SnVS$_{4}$ (#74)
functional: GGA-PBEsol
net moment: 0.13 μB/atom

YInAlN3 (I4mm), at 2.5 GPa
functional: GGA-PBE
calculated band gap: 1.08 eV